Calculated properties

With r2SCAN meta-GGA, we obtain for tetragonal CPb9 (I-4, No. 82) (remark: doubtful: the result may have an error that comes from the set-up or the analysis) an average first-shell bond length around the Pb site of 3.067 angstrom. Calculations on monoclinic PbSi3CGe3 (Cm, No. 8) with GGA-PBEsol yield an average first-shell bond length around the Pb site of 2.368 angstrom. With GGA-PBEsol, we obtain for monoclinic PbSi3C2Ge2 (Cm, No. 8) (remark: doubtful) an average first-shell bond length around the Pb site of 2.585 angstrom. With GGA-PBEsol, we obtain for monoclinic GePb3C3Sn (Pm, No. 6) an average first-shell bond length around the Pb site of 2.337 angstrom.